Simulation summary

the isolated neutral V–Sb diatomic system (spin treatment: unrestricted, state: lowest found) was studied in scalar-relativistic r²SCAN, where its ⟨S^2⟩ at 0.25 Å separation equals 2.00, its ⟨S^2⟩ at 0.3 Å separation equals 2.38, its ⟨S^2⟩ at 0.35 Å separation equals 0.00, its ⟨S^2⟩ at 0.4 Å separation equals 0.35, its ⟨S^2⟩ at 0.45 Å separation equals 2.02 and its ⟨S^2⟩ at 0.5 Å separation equals 0.00. Within r²SCAN, dissolved Mo in Ta (Im-3m) (remark: this method missed its lab check on differences between solutes) is found to have an activation energy for vacancy-mediated diffusion at equilibrium, referenced to the most stable site of 4.40 eV. Within r²SCAN+rVV10//rev-vdW-DF2, acac adsorbed on Co/Si-terminated CoSi2(110) (acac: acetylacetonate) (remark: the same calculation in rev-vdW-DF2 missed its lab check) is found to have an E_f [CH₄(g)/H₂O(g)/H₂(g) reference] of 3.98 eV. Within r²SCAN, Si-terminated fluorite-type NiSi₂(111) with one Ru adatom per surface cell (as-cut d_12 = 0.78 Å, second layer (Ni), 151 Å² surface cell) (remark: not checked against measurements) is found to have a fraction of reflected electrons with conserved in-plane wavevector of 0.88 and an interband reflection probability of electrons of 0.26.